Within DFT (LDA), As2Se3 [R-3m] (+2.4% biaxial strain in the (0001) plane) is found to have a ΔE vs. the undeformed cell of 8.906 meV atom⁻¹ and an average of the two in-plane principal stresses (tension taken as positive) of 2.730 GPa.